Calculations on Ta(CH3)3(NH2)Cl2 on N-terminated ε-TaN(10-11) with rev-vdW-DF2 (remark: a bond is so stretched that an adsorbate may be little more than its pieces; a pose with a barely broken bond is lower; some starts fell apart, so it may be short-lived) yield a shortest Ta-N distance (adsorbate Ta, surface N) of 2.34 Å, a shortest Ta(adsorbate)–Ta(surface) bond length of 2.97 Å, a shortest C-N distance (adsorbate C, surface N) of 1.48 Å, a shortest C-Ta distance (adsorbate C, surface Ta) of 2.26 Å, a shortest H-Ta distance (adsorbate H, surface Ta) of 2.08 Å and a shortest Cl-Ta distance (adsorbate Cl, surface Ta) of 2.44 Å.